hexagonal ZrPtGe (space group P63mc) by r2SCAN meta-GGA => formation energy per atom -1.1 eV/atom
orthorhombic LuTiNO2 (space group I212121) by r2SCAN meta-GGA => density 7.944 g/cc, average nearest-neighbor distance 2.020 Å, a-axis lattice constant 5.380 Å, b 5.464 Å, c-axis lattice parameter 7.646 Å, mean distance between the lutetium site and the 5 closest atoms 2.268 Å
tetragonal CoNiIr4 (space group P4/mmm) by r2SCAN meta-GGA (remark: without LO-TO splitting) => maximum zone-center phonon frequency (no LO-TO splitting) 252 1/cm
CaPdH4 (space group Immm) by AM05 => calculated band gap 0.5 eV
rhombohedral BaAg2Sn (space group R-3m) by DFT (PBEsol) => room-temperature resistivity 37 μΩ·cm
trigonal NbWSeTe3 (space group P3m1) by MS2 => calculated band gap 0.0 eV
Mg2Al2S2Se3 (space group P-3m1) by PET-OMat-S+D3(BJ) (machine-learned potential) => min. optical phonon freq. at Γ (imag. as negative) 38.99 1/cm
trigonal TiSeTe (space group P-3m1) by r²SCAN+D3(BJ) => density 5.809 g/cc, average nearest-neighbor distance 2.656 Å, a-axis lattice constant 3.645 Å, c-axis lattice parameter 12.64 Å, mean distance between the titanium site and the 6 closest atoms 2.656 Å [measured: TiSeTe (CdI2 type, P-3m1): density 5.79 g/cm³ (X-ray diffraction)]
tetragonal BaIrGe (space group P4/nmm), -1.5% equibiaxial strain in (001) by r2SCAN meta-GGA => average DOS within approximately ±0.2 eV of the Fermi level 0.617 states/eV per atom, E_strain 5.353 meV atom⁻¹, half-trace of the in-plane stress tensor (compression negative) -1.912 GPa
PdPbCl6 (space group R-3m) by r2SCAN meta-GGA (remark: doubtful) => static dielectric constant ε0 12
Au2Pd2SnSb (space group R3m) by DFT (PBEsol) => incompressibility 108 GPa
rhombohedral MgB (space group R-3m) by DFT (PBEsol) => average DOS within approximately ±0.2 eV of the Fermi level 0.231 states/eV per atom, ⟨vF⟩ 7.053 10⁵ m/s, Hill shear modulus 61.78 GPa, VRH Young's modulus 152.0 GPa, elastic constant C11 282.2 GPa, elastic constant C12 32.88 GPa